Relaxed structures from a DFT study of a Si vacancy near the interface of Si4O5N2 on Si(001)

They can include metastable forms and reference structures, such as a clean host or a free molecule. Learned potentials proposed many of the starting structures, and made any amorphous part.

A periodic cell (H6N22O54Si153, charge +1, net moment 1 μB), relaxed in r2SCAN:
235
Lattice="11.5491 0 0 0 11.5491 0 -0.5436 -0.5228 28.8671" pbc="T T T"
O 10.908 7.292 0.138
O 3.306 11.342 0.328
O 0.401 11.37 0.316
Si 9.302 3.845 0.548
Si 10.305 11.426 0.507
O 5.157 6.045 0.602
Si 4.949 11.263 0.622
Si 2.2 3.579 0.668
Si 4.58 7.556 0.659
Si 5.192 3.298 0.824
Si 9.469 7.458 0.984
Si 2.28 7.617 1.024
Si 1.852 11.374 1.131
Si 9.563 1.804 1.816
O 5.552 8.094 1.854
Si 5.476 5.251 2.041
Si 1.802 5.553 2.032
Si 9.556 9.589 1.967
Si 5.486 1.474 2.14
Si 9.389 5.527 2.213
Si 1.847 1.849 2.251
Si 5.537 9.686 2.296
Si 1.829 9.451 2.399
Si 7.583 1.745 3.274
Si 11.355 1.883 3.419
Si 7.4 5.624 3.415
Si 11.406 5.584 3.429
Si 7.618 9.679 3.406
Si 3.658 5.587 3.516
Si 11.343 9.481 3.525
Si 3.707 1.748 3.649
Si 3.7 9.601 3.764
Si 7.497 3.678 4.747
Si 7.5 7.632 4.712
Si 11.363 -0.072 4.798
Si 7.578 -0.034 4.844
Si 11.357 7.523 4.819
Si 3.701 3.716 4.931
Si 11.379 3.732 4.866
Si 3.704 7.541 4.889
Si 3.652 -0.066 5.088
Si 9.409 7.564 6.144
Si 9.478 -0.068 6.213
Si 1.744 3.718 6.249
Si 5.644 3.714 6.238
Si 9.416 3.736 6.174
Si 1.736 7.565 6.195
Si 5.645 7.59 6.204
Si 1.667 -0.076 6.276
Si 5.663 -0.069 6.281
Si 1.706 9.504 7.548
Si 9.446 9.51 7.52
Si 1.717 1.825 7.637
Si 9.456 1.837 7.592
Si 1.74 5.664 7.592
Si 5.647 5.665 7.581
Si 9.421 5.666 7.552
Si 5.62 9.51 7.586
Si 5.624 1.841 7.662
Si 3.687 5.677 8.94
Si 11.351 5.678 8.944
Si 3.638 9.53 8.895
Si 7.552 9.524 8.934
Si 11.355 9.524 8.917
Si 3.65 1.824 8.98
Si 7.563 1.835 8.998
Si 11.36 1.837 8.989
Si 7.543 5.674 8.97
Si -0.181 -0.118 10.318
Si 3.645 -0.13 10.301
Si 7.522 -0.115 10.329
Si -0.179 3.759 10.332
Si 3.639 3.763 10.337
Si -0.18 7.631 10.294
Si 3.643 7.629 10.287
Si 7.547 7.613 10.31
Si 7.569 3.77 10.352
Si 5.601 3.712 11.635
Si 5.586 7.689 11.616
Si 1.744 -0.114 11.701
Si 5.56 -0.139 11.662
Si 9.453 -0.088 11.683
Si 1.703 3.786 11.749
Si 9.501 3.774 11.741
Si 1.721 7.616 11.701
Si 9.48 7.657 11.681
Si 5.541 5.715 12.832
Si 5.561 1.777 13.009
Si 9.598 5.756 13.039
Si 1.733 1.816 13.066
Si 9.441 1.816 13.067
Si 1.661 5.736 13.143
Si 1.77 9.513 13.105
Si 5.607 9.543 13.114
Si 9.441 9.561 13.083
Si 7.517 5.78 14.043
Si 3.711 5.688 14.303
Si 7.47 1.724 14.374
Si -0.189 1.783 14.431
Si 3.67 1.826 14.418
Si -0.187 9.533 14.406
Si 3.695 9.493 14.513
Si 7.553 9.657 14.518
Si -0.21 5.814 14.836
Si 7.308 3.851 15.277
Si 7.517 7.559 15.546
Si 3.609 3.81 15.734
Si -0.189 -0.156 15.804
Si 3.729 -0.077 15.8
Si 3.725 7.488 15.818
Si -0.294 3.623 15.896
Si 7.617 -0.003 16.062
Si 9.494 6.915 16.677
Si 9.027 3.76 16.756
Si 5.612 4.428 16.802
Si 1.682 6.712 16.833
Si 5.774 6.777 16.949
Si 1.752 0.194 17.01
H 1.759 1.692 17.049
Si 1.691 4.23 17.092
Si 5.567 -0.046 17.29
N 9.219 5.343 17.404
Si 9.683 -0.036 17.46
O 8.25 2.677 17.773
O 1.299 7.751 18.048
O 5.341 10.073 18.125
O 6.023 3.926 18.343
N 9.846 7.562 18.271
N 5.623 1.304 18.445
O 9.543 10.176 18.37
O 6.265 6.934 18.501
O 10.214 1.093 18.551
Si 6.858 2.559 18.624
O 2.047 3.638 18.575
Si 9.709 5.955 18.908
Si 1.843 -0.108 19.328
Si 9.437 8.872 19.314
O 11.119 5.349 19.415
O 3.376 8.6 19.386
Si 1.765 8.305 19.529
Si 4.412 9.862 19.467
N 3.553 -0.18 19.602
Si 4.528 1.241 19.818
Si 7.151 7.045 19.859
N 7.84 8.637 19.904
N 1.168 9.914 19.95
Si 10.862 1.256 20.05
N 1.041 1.419 19.951
O 7.364 2.307 20.128
Si 1.928 2.964 20.056
N 8.507 5.928 20.09
O 1.344 7.032 20.527
N 3.48 2.446 20.6
O 7.548 -0.333 20.734
O 10.405 8.927 20.669
O 5.426 9.595 20.697
Si 0.436 5.64 20.773
O 10.599 -0.1 20.882
O 10.154 2.431 20.913
H 6.172 6.846 20.924
O 1.31 4.236 20.96
Si 7.032 9.699 20.975
Si -0.086 10.106 21.127
Si 7.042 1.137 21.233
N 5.363 1.07 21.363
Si 9.018 5.625 21.708
N 10.755 5.85 21.994
H 2.915 0.44 22.107
Si 3.881 1.541 22.1
O 8.619 4.128 22.168
Si 9.243 2.643 22.264
O 8.002 1.599 22.448
O 8.088 6.666 22.527
O 7.327 9.229 22.509
O 0.592 10.299 22.602
O 5.634 7.434 23.347
Si 7.224 7.803 23.283
O 10.145 2.473 23.581
O 3.938 2.017 23.654
H 1.223 4.694 23.736
Si 10.958 6.156 23.692
O 10.789 7.743 24.033
Si 1.01 10.856 24.11
H 7.054 4.383 24.317
N 0.857 5.459 24.288
O 3.225 8.093 24.324
O 2.504 -0.085 24.373
O 9.635 5.531 24.42
O 0.027 0.522 24.509
Si 4.705 7.516 24.675
Si 3.57 1.018 24.931
Si 10.504 1.652 24.924
N 7.832 7.753 24.886
N 7.1 4.953 25.15
N 0.872 9.47 25.098
Si 8.378 6.084 25.292
Si 10.899 8.743 25.318
O 4.911 0.257 25.424
O 4.596 6.03 25.358
O 9.785 9.905 25.428
Si 2.193 8.495 25.533
O 9.236 0.917 25.613
N 5.376 8.624 25.811
Si 1.343 5.54 25.948
O -0.472 2.738 25.966
Si 7.059 8.836 26.012
N 7.276 10.56 26.016
O 3.027 1.936 26.147
Si 5.726 5.146 26.154
O 1.81 7.066 26.202
Si 8.907 11.011 26.246
O 2.468 4.456 26.373
O 2.953 9.372 26.65
Si 5.936 -0.077 26.655
O 10.885 7.892 26.686
N 5.091 3.675 26.786
N 8.863 6.151 26.917
Si 3.398 3.286 27.009
N -0.003 5.238 26.989
Si 4.452 9.107 27.166
O 6.49 1.305 27.3
Si -0.389 3.594 27.332
O 6.288 6.037 27.403
Si 10.453 6.497 27.402
O 7.463 8.382 27.525
O 9.23 11.003 27.84
Si 6.073 2.76 27.924
Si 7.624 6.797 27.926
N 5.098 10.544 27.88
O 0.71 2.838 28.233
O 4.387 7.9 28.223
O 9.861 3.56 28.261
O 7.414 3.463 28.491
H 1.202 7.344 28.541
N 3.186 3.006 28.731

A periodic cell (H6N22O54Si153, charge +1, net moment 1 μB), relaxed in r2SCAN:
235
Lattice="11.5491 0 0 0 11.5491 0 -0.5436 -0.5228 28.8671" pbc="T T T"
O 10.926 7.282 0.111
O 3.322 11.328 0.335
O 0.422 11.358 0.316
Si 9.317 3.829 0.535
Si 10.325 11.408 0.51
O 5.167 6.034 0.603
Si 4.965 11.255 0.626
Si 2.201 3.576 0.678
Si 4.594 7.547 0.661
Si 5.185 3.287 0.827
Si 9.496 7.446 0.975
Si 2.297 7.604 1.033
Si 1.869 11.363 1.138
Si 9.589 1.791 1.812
O 5.579 8.083 1.846
Si 5.495 5.238 2.04
Si 1.827 5.543 2.047
Si 9.589 9.571 1.967
Si 5.504 1.465 2.142
Si 9.423 5.512 2.2
Si 1.869 1.838 2.258
Si 5.566 9.675 2.293
Si 1.855 9.44 2.405
Si 7.61 1.732 3.271
Si 11.378 1.868 3.424
Si 7.432 5.604 3.405
Si 11.431 5.57 3.433
Si 7.651 9.66 3.401
Si 3.688 5.573 3.528
Si 11.371 9.465 3.531
Si 3.731 1.733 3.657
Si 3.732 9.587 3.765
Si 7.533 3.663 4.747
Si 7.537 7.612 4.706
Si 7.618 -0.053 4.835
Si 11.396 -0.088 4.804
Si 11.391 7.507 4.823
Si 3.74 3.699 4.943
Si 11.411 3.717 4.87
Si 3.74 7.528 4.894
Si 3.689 -0.083 5.094
Si 9.444 7.546 6.144
Si 9.512 -0.087 6.217
Si 5.69 3.693 6.248
Si 9.452 3.721 6.179
Si 1.771 7.549 6.199
Si 5.687 7.57 6.203
Si 1.702 -0.094 6.282
Si 5.711 -0.095 6.274
Si 1.778 3.702 6.255
Si 9.488 9.487 7.523
Si 1.76 1.808 7.643
Si 9.501 1.819 7.594
Si 1.782 5.65 7.598
Si 5.696 5.65 7.586
Si 9.462 5.653 7.558
Si 1.745 9.487 7.554
Si 5.671 9.49 7.585
Si 5.69 1.805 7.66
Si 3.735 5.662 8.939
Si -0.153 9.499 8.927
Si 3.687 9.51 8.888
Si 7.601 9.492 8.943
Si -0.149 1.814 8.997
Si 3.714 1.793 8.96
Si 7.623 1.81 9.017
Si -0.156 5.665 8.95
Si 7.59 5.664 8.982
Si 7.606 -0.155 10.339
Si -0.137 -0.143 10.329
Si 3.695 -0.149 10.294
Si -0.136 3.743 10.331
Si 3.722 3.725 10.307
Si -0.132 7.611 10.314
Si 3.697 7.619 10.287
Si 7.605 7.595 10.345
Si 7.626 3.759 10.359
Si 5.626 -0.151 11.63
Si 5.66 3.724 11.645
Si 5.627 7.673 11.634
Si 1.794 -0.153 11.702
Si 9.522 -0.159 11.737
Si 1.79 3.729 11.684
Si 1.784 7.593 11.7
Si 9.54 7.626 11.726
Si 9.546 3.771 11.753
Si 5.613 5.716 12.889
Si 1.764 1.792 13.045
Si 5.634 1.759 12.97
Si 9.458 1.794 13.047
Si 1.789 5.649 13.055
Si 9.675 5.733 13.1
Si 1.831 9.495 13.123
Si 5.683 9.557 13.093
Si 9.536 9.497 13.186
Si 7.586 5.818 14.101
Si 3.733 1.821 14.343
Si 3.737 5.712 14.343
Si 7.505 1.731 14.385
Si -0.185 1.766 14.405
Si 3.775 9.499 14.493
Si 7.583 9.647 14.543
Si -0.051 9.437 14.566
Si 0.036 5.694 14.656
Si 7.317 3.862 15.275
Si 7.545 7.591 15.638
Si 3.71 3.766 15.693
Si -0.234 -0.138 15.823
Si 3.766 -0.051 15.757
Si 3.862 7.538 15.813
Si 11.223 3.612 15.857
Si 7.61 0 16.072
Si 0.104 7.682 16.189
Si 8.999 3.859 16.778
Si 5.641 4.45 16.828
Si 1.754 0.138 16.941
H 1.804 1.754 16.931
Si 1.75 3.41 16.947
Si 9.479 7.142 16.862
Si 5.783 6.8 16.971
Si 5.554 -0.017 17.296
N 9.174 5.453 17.379
Si 9.622 -0.078 17.524
O 0.992 8.067 17.61
O 8.262 2.768 17.827
O 5.281 10.104 18.114
O 6.008 3.943 18.374
N 5.595 1.329 18.452
O 2.028 3.629 18.524
N 9.706 7.568 18.544
O 9.409 10.161 18.466
O 10.152 1.073 18.587
Si 6.853 2.581 18.647
O 6.176 6.952 18.55
Si 9.546 5.917 18.96
O 3.149 8.687 19.108
Si 1.511 8.393 19.163
Si 1.762 -0.041 19.288
O 10.932 5.206 19.401
Si 4.263 9.863 19.384
Si 9.294 8.9 19.496
N 3.468 -0.142 19.574
Si 4.478 1.259 19.815
N 0.993 9.992 19.805
N 0.98 1.481 19.904
Si 7.031 7.003 19.931
Si 1.892 3.009 20.039
N 7.699 8.606 20.039
Si 10.802 1.304 20.074
O 7.341 2.275 20.145
N 8.339 5.824 20.131
O 1.126 7.079 20.137
N 3.433 2.48 20.593
Si 0.329 5.672 20.637
O 5.225 9.545 20.657
O 7.4 -0.376 20.769
O 10.289 9.027 20.817
O 10.096 2.489 20.922
O 1.292 4.325 20.872
O 10.577 -0.011 20.974
H 6.029 6.785 20.973
Si 6.822 9.677 21.026
Si -0.127 10.166 21.131
Si 6.978 1.122 21.254
N 5.294 1.087 21.366
Si 8.95 5.614 21.728
N 10.713 5.881 21.94
H 2.821 0.504 22.099
Si 3.82 1.574 22.101
Si 9.193 2.642 22.29
O 8.571 4.131 22.252
O 7.959 1.581 22.454
O 8.058 6.712 22.519
O 7.104 9.247 22.574
O 0.664 10.314 22.555
Si 7.154 7.794 23.304
O 5.591 7.332 23.38
O 10.116 2.446 23.586
Si 10.941 6.176 23.646
O 3.91 2.031 23.658
H 1.275 4.785 23.657
O 10.771 7.763 23.989
Si 1.029 10.848 24.087
H 7.031 4.39 24.317
N 0.834 5.471 24.256
O 3.209 8.072 24.332
O 2.518 -0.095 24.374
O 9.621 5.557 24.39
O 0.027 0.502 24.474
Si 4.678 7.484 24.706
Si 3.572 1.018 24.935
Si 10.511 1.628 24.921
N 7.807 7.756 24.887
N 7.085 4.959 25.149
N 0.869 9.461 25.072
Si 8.366 6.091 25.281
Si 10.891 8.74 25.289
O 4.922 0.268 25.416
O 4.566 6.016 25.418
O 9.777 9.898 25.417
Si 2.177 8.481 25.536
O 9.25 0.903 25.631
N 5.36 8.619 25.811
Si 1.33 5.526 25.921
O -0.433 2.706 25.953
Si 7.043 8.833 26.019
N 7.274 10.554 26.024
O 3.025 1.921 26.159
Si 5.723 5.137 26.176
O 1.799 7.048 26.201
O 2.452 4.434 26.349
Si 8.908 10.996 26.253
O 10.885 7.874 26.648
Si 5.936 -0.079 26.655
O 2.933 9.359 26.654
N 5.089 3.661 26.793
N 8.86 6.151 26.904
Si 3.391 3.28 27.009
N -0.016 5.219 26.957
Si 4.437 9.105 27.167
O 6.496 1.299 27.307
Si -0.389 3.575 27.315
O 6.295 6.021 27.423
Si 10.454 6.486 27.376
O 7.451 8.374 27.53
O 9.242 10.972 27.845
Si 6.068 2.748 27.936
Si 7.631 6.79 27.929
N 5.091 10.542 27.873
O 9.833 3.528 28.202
O 4.385 7.898 28.225
O 0.693 2.845 28.255
O 7.401 3.453 28.52
H 1.218 7.319 28.548
N 3.181 3.003 28.731

A periodic cell (H6N22O54Si153, charge +2), relaxed in r2SCAN:
235
Lattice="11.5491 0 0 0 11.5491 0 -0.5436 -0.5228 28.8671" pbc="T T T"
O 10.946 7.271 0.116
O 3.311 11.322 0.329
O 0.409 11.35 0.315
Si 9.331 3.82 0.515
Si 10.314 11.408 0.502
O 5.166 6.027 0.599
Si 4.955 11.246 0.616
Si 2.212 3.565 0.668
Si 4.586 7.537 0.655
Si 5.199 3.278 0.816
Si 9.506 7.43 0.967
Si 2.283 7.597 1.016
Si 1.857 11.356 1.129
Si 9.568 1.786 1.806
O 5.545 8.074 1.861
Si 5.483 5.231 2.036
Si 1.804 5.536 2.035
Si 9.563 9.562 1.951
Si 5.482 1.456 2.142
Si 9.412 5.499 2.192
Si 1.843 1.832 2.251
Si 5.534 9.668 2.296
Si 1.822 9.428 2.395
Si 7.583 1.726 3.264
Si 11.347 1.863 3.421
Si 7.415 5.597 3.395
Si 11.405 5.559 3.433
Si 7.623 9.652 3.389
Si 3.658 5.564 3.512
Si 11.332 9.462 3.525
Si 3.698 1.727 3.647
Si 3.69 9.578 3.759
Si 7.485 3.657 4.739
Si 7.491 7.606 4.697
Si 7.571 -0.061 4.826
Si 11.336 7.502 4.819
Si 11.337 11.458 4.807
Si 3.679 3.694 4.932
Si 11.356 3.708 4.875
Si 3.683 7.518 4.883
Si 3.626 -0.089 5.082
Si 9.384 7.54 6.144
Si 5.65 -0.108 6.248
Si 9.444 -0.091 6.228
Si 5.627 3.689 6.226
Si 9.387 3.711 6.187
Si 1.712 7.543 6.193
Si 5.628 7.561 6.184
Si 1.641 -0.098 6.279
Si 1.72 3.695 6.253
Si 1.667 9.482 7.548
Si 9.4 9.48 7.532
Si 1.68 1.803 7.643
Si 5.594 1.794 7.625
Si 9.402 1.816 7.62
Si 1.706 5.645 7.592
Si 5.609 5.642 7.566
Si 9.377 5.648 7.562
Si 5.581 9.483 7.561
Si 3.64 1.78 8.947
Si 3.655 5.656 8.931
Si 11.312 5.658 8.943
Si 3.606 9.502 8.88
Si 7.488 9.485 8.936
Si 11.312 9.498 8.921
Si 7.482 1.801 9.021
Si 11.317 1.807 9
Si 7.485 5.657 8.975
Si 3.601 -0.157 10.287
Si 7.438 -0.169 10.34
Si 11.313 -0.15 10.334
Si 3.633 3.711 10.287
Si 11.32 3.742 10.331
Si 3.601 7.612 10.279
Si 7.443 7.587 10.338
Si 11.321 7.607 10.301
Si 7.442 3.763 10.363
Si 1.71 -0.161 11.697
Si 5.48 -0.178 11.69
Si 9.375 -0.134 11.685
Si 1.722 3.7 11.665
Si 9.394 3.71 11.68
Si 5.495 3.77 11.719
Si 1.689 7.583 11.688
Si 9.403 7.631 11.656
Si 5.482 7.668 11.689
Si 9.378 5.694 12.95
Si 1.691 1.777 13.048
Si 5.528 1.767 12.984
Si 9.343 1.783 13.047
Si 1.702 5.624 13.019
Si 5.33 5.77 13.031
Si 1.761 9.482 13.114
Si 9.317 9.514 13.084
Si 5.489 9.524 13.196
Si 7.375 5.835 14.117
Si -0.221 5.438 14.342
Si -0.269 1.699 14.382
Si 3.651 1.837 14.369
Si 7.4 1.753 14.4
Si -0.226 9.481 14.366
Si 3.434 5.831 14.609
Si 7.45 9.65 14.56
Si 3.583 9.465 14.684
Si 7.184 3.888 15.306
Si 11.037 7.44 15.392
Si 3.6 3.764 15.744
Si 7.271 7.597 15.663
Si -0.261 -0.207 15.805
Si 3.745 -0.014 15.807
Si 11.107 3.543 15.825
Si 7.583 0.015 16.073
Si 3.376 7.697 16.406
Si 8.917 3.851 16.752
Si 9.247 7.093 16.798
H 1.608 1.731 16.929
Si 5.528 4.481 16.896
Si 1.733 0.119 16.951
Si 1.647 3.38 16.957
Si 5.553 6.856 17.123
Si 5.572 -0.01 17.34
N 9.136 5.426 17.378
Si 9.637 -0.056 17.501
O 2.149 7.957 17.596
O 8.235 2.741 17.796
O 5.389 10.122 18.203
O 5.996 3.969 18.41
N 9.775 7.588 18.386
O 9.482 10.182 18.437
O 10.214 1.093 18.544
N 5.626 1.356 18.465
O 1.963 3.586 18.525
O 6.262 6.981 18.59
Si 6.856 2.61 18.665
Si 9.641 5.952 18.908
Si 1.875 -0.093 19.29
Si 1.98 8.302 19.257
O 11.033 5.267 19.357
Si 9.418 8.889 19.418
N 3.57 -0.139 19.606
O 3.548 8.612 19.59
Si 4.491 9.929 19.575
Si 4.537 1.293 19.838
N 1.214 9.867 19.751
N 1.058 1.413 19.909
Si 10.878 1.226 20.045
Si 1.923 2.965 20.049
Si 7.138 7.073 19.958
N 7.837 8.667 20.035
N 8.464 5.914 20.114
O 1.338 7.009 20.095
O 7.383 2.343 20.154
N 3.478 2.49 20.602
Si 0.436 5.666 20.621
O 10.467 8.906 20.7
O 7.612 -0.272 20.825
O 10.705 -0.158 20.84
O 5.478 9.743 20.828
O 10.166 2.376 20.928
O 1.327 4.28 20.88
H 6.151 6.872 21.014
Si 7.082 9.768 21.096
Si 0.039 10.048 21.05
Si 7.058 1.195 21.28
N 5.373 1.13 21.373
Si 9.067 5.66 21.704
N 10.825 5.914 21.92
H 2.911 0.494 22.1
Si 3.888 1.583 22.118
O 8.714 4.16 22.178
Si 9.283 2.659 22.288
O 7.993 1.682 22.501
O 8.156 6.719 22.523
O 0.773 10.256 22.5
O 7.381 9.288 22.62
Si 7.281 7.822 23.317
O 5.693 7.437 23.352
O 10.202 2.468 23.582
Si 11.012 6.178 23.642
O 3.959 2.033 23.674
H 1.335 4.777 23.662
O 10.815 7.76 23.984
Si 1.083 10.817 24.046
H 7.099 4.354 24.306
N 0.894 5.467 24.256
O 3.271 8.068 24.312
O 2.558 -0.102 24.355
O 0.057 0.464 24.404
O 9.689 5.546 24.379
Si 4.752 7.499 24.673
Si 3.607 1.004 24.938
Si 10.571 1.605 24.897
N 7.877 7.735 24.913
N 0.916 9.444 25.049
N 7.148 4.929 25.136
O 4.644 6.006 25.339
Si 8.427 6.062 25.278
Si 10.937 8.73 25.291
O 4.953 0.25 25.419
O 9.824 9.886 25.432
Si 2.23 8.468 25.514
O 9.295 0.888 25.591
N 5.411 8.602 25.82
O -0.376 2.668 25.949
Si 1.373 5.519 25.922
Si 7.094 8.817 26.032
N 7.309 10.541 26.024
Si 5.768 5.121 26.14
O 3.054 1.904 26.162
O 1.852 7.041 26.193
Si 8.943 10.995 26.239
O 2.496 4.429 26.342
O 10.93 7.854 26.645
O 2.978 9.352 26.634
Si 5.968 -0.095 26.658
N 5.118 3.655 26.777
N 8.902 6.12 26.906
Si 3.422 3.269 27.001
N 0.023 5.201 26.956
Si 4.473 9.088 27.162
O 6.522 1.286 27.308
Si -0.36 3.554 27.301
O 6.322 6.011 27.393
Si 10.492 6.47 27.379
O 7.496 8.356 27.543
O 9.252 10.999 27.836
Si 6.09 2.74 27.921
Si 7.661 6.764 27.915
N 5.113 10.529 27.878
O 0.713 2.821 28.248
O 9.856 3.503 28.188
O 4.401 7.886 28.226
O 7.417 3.457 28.503
H 1.217 7.32 28.529
N 3.196 2.999 28.726

A periodic cell (H6N22O54Si153, charge +2), relaxed in r2SCAN:
235
Lattice="11.5491 0 0 0 11.5491 0 -0.5436 -0.5228 28.8671" pbc="T T T"
O 10.923 7.279 0.115
O 3.319 11.327 0.348
O 0.417 11.355 0.33
Si 9.312 3.829 0.531
Si 10.32 11.409 0.509
O 5.162 6.031 0.609
Si 4.963 11.255 0.625
Si 2.197 3.573 0.679
Si 4.593 7.545 0.663
Si 5.18 3.283 0.825
Si 9.491 7.443 0.971
Si 2.294 7.602 1.032
Si 1.866 11.362 1.144
Si 9.583 1.792 1.816
O 5.574 8.081 1.853
Si 5.49 5.234 2.042
Si 9.579 9.568 1.969
Si 5.502 1.464 2.147
Si 1.823 5.541 2.054
Si 9.419 5.51 2.202
Si 1.863 1.838 2.268
Si 5.561 9.671 2.299
Si 1.848 9.432 2.412
Si 7.606 1.731 3.273
Si 11.37 1.869 3.426
Si 7.429 5.602 3.405
Si 11.424 5.569 3.434
Si 7.646 9.66 3.404
Si 3.683 5.57 3.531
Si 11.36 9.468 3.53
Si 3.728 1.731 3.66
Si 3.723 9.585 3.77
Si 7.532 7.609 4.707
Si 7.614 -0.054 4.84
Si 11.389 -0.088 4.809
Si 7.529 3.662 4.75
Si 11.388 7.507 4.824
Si 3.735 3.697 4.947
Si 11.403 3.716 4.877
Si 3.737 7.523 4.897
Si 3.685 -0.087 5.099
Si 9.438 7.549 6.144
Si 9.504 -0.086 6.223
Si 5.685 3.693 6.249
Si 9.443 3.72 6.184
Si 1.766 7.551 6.199
Si 5.683 7.571 6.204
Si 1.694 -0.092 6.285
Si 5.707 -0.093 6.278
Si 1.772 3.703 6.256
Si 9.487 9.486 7.527
Si 1.756 1.809 7.645
Si 9.497 1.818 7.604
Si 1.78 5.651 7.597
Si 5.691 5.651 7.586
Si 9.461 5.654 7.557
Si 1.742 9.487 7.554
Si 5.668 9.49 7.586
Si 5.686 1.806 7.664
Si -0.159 5.668 8.95
Si 3.731 5.665 8.938
Si -0.158 9.502 8.929
Si 3.683 9.514 8.886
Si 7.594 9.495 8.947
Si -0.152 1.817 9.002
Si 3.709 1.797 8.961
Si 7.612 1.813 9.025
Si 7.585 5.667 8.98
Si 7.605 -0.159 10.349
Si -0.138 -0.142 10.33
Si 3.689 -0.148 10.292
Si -0.134 3.749 10.332
Si 3.718 3.729 10.305
Si -0.134 7.612 10.313
Si 3.692 7.623 10.281
Si 7.61 7.594 10.344
Si 7.63 3.765 10.361
Si 5.614 -0.144 11.632
Si 5.655 3.724 11.641
Si 5.618 7.681 11.628
Si 9.523 -0.154 11.739
Si 1.791 -0.145 11.702
Si 1.79 3.735 11.688
Si 1.783 7.599 11.7
Si 9.538 7.627 11.731
Si 9.546 3.773 11.756
Si 5.631 5.722 12.871
Si 1.765 1.798 13.047
Si 5.636 1.764 12.972
Si 9.461 1.796 13.05
Si 1.792 5.66 13.053
Si 9.689 5.732 13.104
Si 1.825 9.5 13.118
Si 5.692 9.555 13.089
Si 9.541 9.498 13.187
Si 7.59 5.813 14.096
Si 3.735 1.832 14.341
Si 3.743 5.715 14.344
Si 7.508 1.733 14.386
Si -0.182 1.771 14.407
Si 3.762 9.529 14.494
Si 7.583 9.659 14.543
Si -0.051 9.448 14.573
Si 0.043 5.691 14.669
Si 7.318 3.863 15.279
Si 7.544 7.595 15.614
Si 3.708 3.772 15.699
Si -0.228 -0.128 15.827
Si 3.773 -0.03 15.766
Si 3.953 7.558 15.76
Si 11.224 3.611 15.865
Si 7.617 0.007 16.078
Si 0.112 7.688 16.194
Si 9.001 3.857 16.783
Si 5.642 4.438 16.835
Si 1.758 0.143 16.948
H 1.805 1.758 16.931
Si 9.471 7.136 16.862
Si 1.749 3.41 16.957
Si 5.8 6.781 16.983
Si 5.564 -0.014 17.303
N 9.177 5.452 17.38
Si 9.632 -0.073 17.53
O 1.01 8.058 17.604
O 8.264 2.765 17.826
O 5.287 10.101 18.104
O 6.013 3.94 18.378
N 5.603 1.328 18.457
O 2.039 3.625 18.529
O 6.217 6.959 18.541
N 9.716 7.57 18.534
O 9.42 10.161 18.461
O 10.161 1.078 18.588
Si 6.86 2.578 18.656
Si 9.559 5.917 18.962
O 3.161 8.682 19.096
Si 1.525 8.389 19.166
Si 1.773 -0.043 19.297
O 10.947 5.209 19.396
Si 4.274 9.86 19.382
Si 9.307 8.902 19.496
N 3.479 -0.145 19.572
Si 4.486 1.256 19.824
N 1.006 9.988 19.804
N 0.989 1.477 19.906
Si 7.052 7.005 19.941
Si 1.902 3.006 20.047
N 7.714 8.608 20.041
Si 10.81 1.302 20.08
N 8.354 5.826 20.133
O 1.137 7.077 20.136
O 7.35 2.275 20.151
N 3.441 2.476 20.599
Si 0.339 5.67 20.641
O 5.238 9.541 20.649
O 7.41 -0.375 20.768
O 10.305 9.019 20.811
O 10.105 2.485 20.926
O 1.299 4.322 20.874
O 10.585 -0.019 20.969
H 6.032 6.784 20.963
Si 6.833 9.678 21.029
Si -0.115 10.161 21.133
Si 6.987 1.12 21.262
N 5.303 1.084 21.371
Si 8.959 5.614 21.734
N 10.721 5.881 21.942
H 2.832 0.497 22.103
Si 3.828 1.571 22.11
O 8.577 4.129 22.25
Si 9.201 2.642 22.295
O 7.969 1.579 22.46
O 8.058 6.713 22.513
O 7.108 9.246 22.575
O 0.673 10.31 22.555
Si 7.155 7.793 23.306
O 5.592 7.333 23.38
O 10.125 2.449 23.59
O 3.915 2.028 23.665
H 1.26 4.761 23.673
Si 10.946 6.175 23.65
O 10.775 7.761 23.994
Si 1.033 10.845 24.09
H 7.028 4.386 24.318
N 0.837 5.468 24.261
O 3.209 8.071 24.335
O 2.521 -0.098 24.377
O 9.62 5.556 24.386
O 0.028 0.498 24.473
Si 4.678 7.483 24.706
Si 3.572 1.014 24.94
Si 10.515 1.626 24.922
N 7.808 7.752 24.888
N 0.869 9.46 25.076
N 7.084 4.956 25.151
Si 8.366 6.087 25.281
Si 10.892 8.739 25.293
O 4.923 0.266 25.424
O 4.564 6.014 25.419
O 9.777 9.896 25.42
Si 2.177 8.479 25.539
O 9.252 0.903 25.631
N 5.361 8.616 25.813
Si 1.33 5.525 25.925
O -0.427 2.702 25.957
Si 7.045 8.831 26.02
N 7.275 10.552 26.028
O 3.023 1.916 26.164
Si 5.721 5.135 26.175
O 1.797 7.047 26.206
Si 8.909 10.996 26.252
O 2.449 4.432 26.357
Si 5.939 -0.08 26.659
O 10.884 7.874 26.653
O 2.933 9.355 26.661
N 5.086 3.659 26.796
N 8.859 6.147 26.905
Si 3.389 3.276 27.009
N -0.017 5.217 26.963
Si 4.438 9.102 27.168
O 6.499 1.296 27.315
Si -0.393 3.574 27.315
O 6.291 6.017 27.426
Si 10.453 6.485 27.377
O 7.451 8.371 27.532
O 9.243 10.974 27.846
Si 6.065 2.746 27.934
Si 7.628 6.787 27.925
N 5.09 10.54 27.878
O 9.823 3.523 28.197
O 4.388 7.899 28.232
O 0.68 2.842 28.267
O 7.391 3.456 28.531
H 1.211 7.318 28.55
N 3.175 2.998 28.734
